crystal & system & theory & remark & result \\
\hline
α-cristobalite SiO2(101) surface with 4.9 single silanol groups per nm² & band of the antisymmetric deformation of CH3 bonded to N (4 modes per cell) at the reacting site before the step O-Hf(C5H5)(NMe2)(OH)* + H2O → O-Hf(C5H5)(OH)2* + HNMe2 (earlier: HfCp(NMe2)3 binds at O-H and loses NMe2 as HNMe2, then H2O replaces the grafted group's NMe2 with OH, releasing HNMe2), cell area 1.6 nm² & DFT-PBEsol & not checked against measurements; rough, from few k-points & total in-plane IR intensity per cell (both components added) 20 km/mol \\
(2×1)-reconstructed Si(100) surface with each dimer atom capped by a single H & band of the skeletal bend at CH bonded to two C and Hf (mixed with the skeletal bend at Hf bonded to five C, two N and Si; bend of CH bonded to two C and Hf; 2 modes per cell) at the reacting site after the step Si-H* + HfCp(NMe2)3 → Si-Hf(C5H5)(NMe2)2* + HNMe2, cell area 1.2 nm² & r²SCAN+rVV10 & not checked against measurements; the product may have lower forms & IR band intensity per simulation cell (electric field along the surface normal) 0.1 km/mol \\